According to DFT-PBEsol, a (111) slab of Au (about 12 Å thick, with Pd for the outermost Au) (remark: doubtful) has a density of states within about 0.2 eV of the Fermi energy of 0.575 states/eV per atom.
At the DFT-PBEsol level, the (110) surface of Na2HgSn (space group F-43m) (7.6 Å film) shows a density of states within about 0.2 eV of the Fermi energy of 0.325 states/eV per atom.
According to RPBE, Al2CoCu (space group P4/mmm) has a density of states within about 0.2 eV of the Fermi energy of 0.465 states/eV per atom and an average band velocity magnitude at EF of 4.477 10⁵ m/s.
At the rev-vdW-DF2 level, the (11-20) surface of BeGeAs2 (space group R3m) (5.7 Å film) (remark: doubtful) shows a density of states within about 0.2 eV of the Fermi energy of 0.263 states/eV per atom.
According to DFT-PBEsol, a (110) slab of CoFe (about 8 Å thick, with Ga for the outermost Fe) has a density of states within about 0.2 eV of the Fermi energy of 0.619 states/eV per atom, a spin polarization P close to the Fermi level of -16.23 % and a largest on-site spin moment of 2.640 μB.
At the DFT-PBE level, a (100) slab of Al3Ta (about 8 Å thick, with Ga for the outermost Al) shows a density of states within about 0.2 eV of the Fermi energy of 0.577 states/eV per atom.
At the PW91 level, the Pd(111) surface (space group Fm-3m) (6.8 Å film) shows a density of states within about 0.2 eV of the Fermi energy of 2.527 states/eV per atom.
At the DFT-PBE level, the NiTe2Zn(10-10) surface (space group P-3m1) (14.6 Å film) shows a density of states within about 0.2 eV of the Fermi energy of 0.587 states/eV per atom.